{"compound": "gaseous PCl", "system": "name: phosphorus monochloride", "method": "ωB97M-V//ωB97X-D3(BJ)", "P 3p character of the excess-electron orbital in the relaxed anion [%]": 91, "Cl 3p character of the excess-electron orbital in the relaxed anion [%]": 7, "excess-electron orbital RMS radius (optimised anion) [Å]": 1.7}
{"compound": "gaseous PI3", "system": "name: phosphorus triiodide", "method": "ωB97M-V//ωB97X-D3(BJ)", "P 3p character of the excess-electron orbital in the relaxed anion [%]": 49, "I 5p character of the excess-electron orbital in the relaxed anion [%]": 45, "excess-electron orbital RMS radius (optimised anion) [Å]": 2.4}
{"compound": "gaseous P(OMe)", "system": "name: methoxophosphorus", "method": "ωB97M-V//ωB97X-D3(BJ)", "P 3p character of the excess-electron orbital in the relaxed anion [%]": 92, "excess-electron orbital RMS radius (optimised anion) [Å]": 1.8}
{"compound": "gaseous PO(OMe)", "system": "name: methoxooxophosphorus", "method": "ωB97M-V//ωB97X-D3(BJ)", "P 3p character of the excess-electron orbital in the relaxed anion [%]": 66, "O 2p character of the excess-electron orbital in the relaxed anion [%]": 25, "proportion of the added electron's orbital lying outside the occupied shells of the free atoms at the optimized anion geometry [%]": 8, "excess-electron orbital RMS radius (optimised anion) [Å]": 1.9}
{"compound": "gaseous PMe", "system": "name: methylphosphorus", "method": "ωB97M-V//ωB97X-D3(BJ)", "P 3p character of the excess-electron orbital in the relaxed anion [%]": 94, "excess-electron orbital RMS radius (optimised anion) [Å]": 1.8}